Formula  Symmetry  Case  Method  Remark  Surface energy [J/m²]
(10-10)-oriented trigonal Pd<sub>2</sub>LaMgGe<sub>2</sub> surface  P-3m1, trigonal  slab thickness = 15.0 Å  SevenNet-l3i5 (machine-learned potential)  -  1.09
PbTe2  Pa-3  (001) surface, 3.8 Å film  LDA  doubtful: it includes the strain energy of another functional's geometry  0.32
GaAl4Sb5  I-4m2  (100) surface, 4.4 Å film  PBEsol  -  0.53
(010)-oriented monoclinic BeCs<sub>2</sub>O<sub>2</sub> surface  C2/m, monoclinic  slab thickness = 11.7 Å  HSE06  -  0.14
(11-20)-oriented rhombohedral AlInAsSb surface  R3m, rhombohedral  slab thickness = 4.3 Å  PBEsol  -  0.45
(010)-oriented monoclinic SnPb<sub>3</sub>S<sub>4</sub> surface  C2/m, monoclinic  slab thickness = 4.1 Å  HSE06  doubtful: it includes the strain energy of another functional's geometry  0.12
(11-20)-oriented rhombohedral V<sub>2</sub>CGe surface  R3m, rhombohedral  slab thickness = 4.4 Å  r²SCAN  doubtful: the cells may be in different spin or electronic states, so their differences needn't come from the stated change  2.51
Au3Sb2  R-3m  (11-20) surface, 5.9 Å film  rev-vdW-DF2  doubtful: it includes the strain energy of another functional's geometry  0.79
(101)-oriented tetragonal Ga<sub>4</sub>Nb<sub>2</sub>Ti surface  I4/mmm, tetragonal  slab thickness = 12.6 Å  MACE-MPA-0 (machine-learned potential)  -  1.23
(010)-oriented orthorhombic In<sub>2</sub>CuCa surface  Cmcm, orthorhombic  slab thickness = 10.6 Å  HSE06  doubtful: it includes the strain energy of another functional's geometry  0.64
(110)-oriented anti-rutile dititanium nitride surface  -  slab thickness = 13.9 Å  BEEF-vdW  doubtful: it includes the strain energy of another functional's geometry  2.49
(0001)-oriented rhombohedral Pd<sub>3</sub>Hf surface  R-3m, rhombohedral  slab thickness = 4.6 Å  r²SCAN  -  1.73
TaW5Mo4  P4/mmm  (110) surface, 4.5 Å film  r²SCAN  -  3.16
(010)-oriented orthorhombic PdPt<sub>4</sub>Zr surface  Cmcm, orthorhombic  slab thickness = 17.8 Å  PET-OMAD-S (machine-learned potential)  -  2.29
(110)-oriented tetragonal GaCoMn surface  I4mm, tetragonal  slab thickness = 6.3 Å  PET-OMat-S (machine-learned potential)  -  1.37
Ca3SnSe4  P4/mmm  (110) surface, 8.8 Å film  PBEsol  -  0.41
(11-20)-oriented trigonal AlBNP surface  P3m1, trigonal  slab thickness = 9.5 Å  HSE06  -  1.38
(11-20)-oriented trigonal PtSrTeO<sub>6</sub> surface  P312, trigonal  slab thickness = 5.2 Å  HSE06  -  1.38
(10-10)-oriented hexagonal Zr<sub>2</sub>Ge surface  P-62m, hexagonal  slab thickness = 19.2 Å  optB86b-vdW  doubtful: it includes the strain energy of another functional's geometry  2.09
(11-20)-oriented rhombohedral SrBaSbI surface  R3m, rhombohedral  slab thickness = 7.3 Å  SevenNet-0 (machine-learned potential)  -  0.39
(100)-oriented monoclinic Ni<sub>6</sub>Pd<sub>2</sub>Fe surface  C2/m, monoclinic  slab thickness = 10.2 Å  MS-PBEl  doubtful: it includes the strain energy of another functional's geometry  2.51
(101)-oriented tetragonal Sc<sub>3</sub>Y<sub>4</sub> surface  I4/mmm, tetragonal  slab thickness = 10.2 Å  vdW-DF  doubtful: it includes the strain energy of another functional's geometry  1.18
Ti2MnFe  Fm-3m  (110) surface, 4.1 Å film  PET-OMat-S (machine-learned potential)  -  2.22
(010)-oriented orthorhombic PdY<sub>2</sub>Ge surface  Amm2, orthorhombic  slab thickness = 7.7 Å  TM  doubtful: it includes the strain energy of another functional's geometry  1.58
(100)-oriented tetragonal SnLaSe surface  P4/nmm, tetragonal  slab thickness = 12.5 Å  HSE06  doubtful: it includes the strain energy of another functional's geometry  0.87
MgSc2Hf  P4/mmm  (110) surface, 6.8 Å film  SevenNet-0 (machine-learned potential)  -  0.96
(10-11)-oriented hexagonal magnesium diboride surface  -  slab thickness = 8.5 Å  LDA  doubtful: it includes the strain energy of another functional's geometry  2.26
(010)-oriented monoclinic KHO surface  P2<sub>1</sub>/c, monoclinic  slab thickness = 3.9 Å  optB88-vdW  doubtful: it includes the strain energy of another functional's geometry  0.38
(110)-oriented cubic SnMgSr<sub>2</sub> surface  Fm-3m, cubic  slab thickness = 14.2 Å  HSE06  doubtful: it includes the strain energy of another functional's geometry  0.57
(110)-oriented tetragonal SnTe<sub>3</sub> surface  P4/mmm, tetragonal  slab thickness = 12.6 Å  MACE-MPA-0 (machine-learned potential)  -  0.14
(001)-oriented orthorhombic Pt<sub>2</sub>Ta surface  Cmcm, orthorhombic  slab thickness = 7.1 Å  r²SCAN  -  1.93
(010)-oriented monoclinic NaPSe<sub>3</sub> surface  C2/m, monoclinic  slab thickness = 7.7 Å  SevenNet-l3i5+D3(BJ) (machine-learned potential)  -  0.28